When monoclinic RbLiSnO2 (rubidium lithium tin oxide) (space group C2/m, monoclinic) is calculated with r²SCAN+rVV10, the oxygen 2p occupation number per atom is 5.2 and the barycentre of the filled part of the O 2p band referenced to the valence band edge Ev is -2.27 eV.
We ran r²SCAN+U on monoclinic NaPuO(AsO4) (space group C2/c, monoclinic) and found that its arsenic 4p occupation number per atom is 1.2, its barycentre of the filled part of the As 4p band referenced to the valence band edge Ev is -5.89 eV, its oxygen 2p occupation number per atom is 4.9 and its barycentre of the filled part of the O 2p band referenced to the valence band edge Ev is -3.39 eV.
When orthorhombic intermetallic Ti2TaNb (space group Cmcm, orthorhombic) is calculated with DFT (r2SCAN), the DOS at EF with SOC is 1.26 per eV per atom and the cohesive energy per atom with spin-orbit coupling (SOC) is 5.74 eV per atom.
We ran DFT (r2SCAN) on AgPdO2 (space group Pmmm) and found that its single-crystal elastic constant C44 is 20.4 GPa, its single-crystal elastic constant C55 is 5.4 GPa and its single-crystal elastic constant C66 is 7.7 GPa.
When rhombohedral Y8Sb3AsTe4 (space group R-3m, rhombohedral) is calculated with r²SCAN+rVV10, the Drude plasma frequency is 3.85 eV, the r.m.s. Fermi speed is 6.33 ×10⁵ m/s, the electrical resistivity times electron MFP is 22.1 ×10⁻¹⁶ Ω m², the minimum plasma frequency is 3.55 eV, the largest principal value of ωp is 3.99 eV and the figure of merit ρλ along the optimal transport axis is 20.6 ×10⁻¹⁶ Ω m².
When trigonal Cs2AgPuBr6 (cesium silver plutonium bromide) (space group P-3m1, trigonal) is calculated with hybrid DFT (HSE06), the theoretical bandgap is 3.30 eV.
When tetragonal Ba2Pt4CuGe3 (barium platinum copper germanide) (space group P-4m2, tetragonal) is calculated with DFT (r2SCAN), the density of states at the Fermi level is 0.51 per eV per atom.
When tetragonal intermetallic TiMnIr6 (space group P4/mmm, tetragonal) is calculated with DFT (r2SCAN), the max. atomic-sphere spin moment ms is 3.48 μB.
When C24H16Cd2N14O6 (space group P-1) is calculated with r²SCAN+rVV10, the NN C–H separation is 1.08 Å, the dNN(N–N) is 1.17 Å, the NN O–N separation is 1.23 Å, the NN C–N separation is 1.33 Å and the NN Cd–N separation is 2.35 Å.
When trigonal CuScTe2 (copper scandium telluride) (space group P3m1, trigonal) is calculated with r²SCAN+rVV10, the tellurium 5p occupation number per atom is 4.7 and the barycentre of the filled part of the Te 5p band referenced to the valence band edge Ev is -3.35 eV.
When monoclinic YIr3P2 (yttrium iridium phosphide) (space group C2/m, monoclinic) is calculated with DFT (r2SCAN), the optical absorption per unit volume of a small spherical particle in water between 400 and 700 nm is 9.7 μm²/μm³ and the optical absorption per unit volume of a small spherical particle in water between 700 and 1350 nm is 3.7 μm²/μm³.
We ran r²SCAN+rVV10 on monoclinic LaAgBr4 (lanthanum silver bromide) (space group C2/m, monoclinic) and found that its CBM effective mass is 2.50 mₑ.
We ran DFT (r2SCAN) on TlPdGaF6 (space group P312) and found that its magnetization M is 0.00 μ_B/atom.
When monoclinic Cs2VSeS2 (space group C2/m, monoclinic) is calculated with r²SCAN+rVV10, the E_form is -1.39 eV per atom.
We ran r²SCAN+U on tetragonal CoFeRhO4 (cobalt iron rhodium oxide) (space group P4_122, tetragonal) and found that its CBM effective mass is 30.00 mₑ.
We ran DFT (r2SCAN) on monoclinic intermetallic Cu2Ag3In4 (space group C2/m, monoclinic) and found that its E_form is 0.03 eV per atom.